Task: estimate the r2SCAN+rVV10//rev-vdW-DF2 result for the reaction AlClI2* → AlClI* + I* on Al-terminated γ-TiAl(110) (remark: the same calculation in rev-vdW-DF2 missed its lab check; no saddle was found on the path; the slab's lower magnetic state isn't used).
Answer: ΔE_max of the proposed path vs. adsorbed reactant 0.05 eV and top of the proposed energy profile, with the gas-phase reactant as the zero of energy -2.30 eV

Q: What does optB88-vdW//rev-vdW-DF2 give for the reaction SiHI* → SiH* + I* on Si-terminated tetragonal WSi2(112) (remark: the same calculation in rev-vdW-DF2 missed its lab check; no saddle was found on the path)?
A: The ΔE_max of the proposed path vs. adsorbed reactant is 0.11 eV.

Task: estimate the optB88-vdW//rev-vdW-DF2 result for the elementary step Al(CH₃)₃I* → Al(CH₃)₂I* + CH₃* on Al₃Sc(111) with mixed Al/Sc termination (remark: the same calculation in rev-vdW-DF2 missed its lab check; an adsorbate has partly split; no saddle, as the path falls straight to the products).
Answer: ΔE_max of the proposed path vs. adsorbed reactant 0.47 eV

Task: estimate the RPBE//rev-vdW-DF2 result for the reaction Al(CH3CH(CH2)CH3)I* → Al(CH3CH(CH2)CH3)* + I* on Al-terminated Al3Ta(110) (remark: no saddle was found on the path; the top lies below the separated reactants or products).
Answer: ΔE_max of the proposed path vs. adsorbed reactant 0.11 eV